Computed values

Q: What does r2SCAN+rVV10 give for a parallel GaS bilayer along the AbbA BccB → AbbA CaaC sliding path (at -4% biaxial strain, sites lettered from the bottom, anions in capitals) (remark: not checked against measurements)?
A: The shear DW energy (FK model) is 0.716 eV/nm, the tensile domain wall energy (Frenkel-Kontorova model) is 1.194 eV/nm and the Frenkel–Kontorova soliton width for a tensile wall is 8.68 nm.

Q: What does optB86b-vdW give for the AbBcBbA BcCaCcB to AbBcBbA CaAbAaC sliding transition of a parallel WSi$_2$N$_4$ bilayer (under a vertical pressure of 2 GPa, sites lettered from the bottom, anions in capitals) (remark: not checked against measurements)?
A: The shear DW energy (FK model) is 1.996 eV/nm, the tensile domain wall energy (Frenkel-Kontorova model) is 3.328 eV/nm and the Frenkel–Kontorova soliton width for a tensile wall is 9.73 nm.

Task: estimate the r2SCAN+rVV10 result for a bilayer of GaSe-type GaInSe2 (Se-Ga-In-Se from the bottom) on GaSe-type GaInSe2 (Se-In-Ga-Se from the bottom) sliding from AbbA BccB to AbbA CaaC stacking (sites lettered from the bottom, anions in capitals) (remark: not checked against measurements).
Answer: shear DW energy (FK model) 0.685 eV/nm, tensile domain wall energy (Frenkel-Kontorova model) 1.131 eV/nm and Frenkel–Kontorova soliton width for a tensile wall 6.37 nm

Task: estimate the DFT (LDA) result for a two-layer H-WTe$_2$ slab in parallel orientation shearing from AbA-BcB to AbA-CaC stacking order (sites lettered from the bottom, anions in capitals) (remark: not checked against measurements).
Answer: shear DW energy (FK model) 1.081 eV/nm, tensile domain wall energy (Frenkel-Kontorova model) 1.661 eV/nm and Frenkel–Kontorova soliton width for a tensile wall 5.20 nm